Computed values

Q: What does r2SCAN+rVV10 give for PtTh2Cl2 (P-3m1)?
A: The atomic volume is 28 Å³ per atom.

Q: What does r²SCAN give for TiNi4As2 (P4_2/mnm)?
A: The total magnetic moment per atom is 0.1 μB/atom.